Simulation summary

| formula | symmetry | theory | volume per atom [Å3/atom] |
|---|---|---|---|
| BN₂Sc | P3m1 | vdW-DF | 10.6 |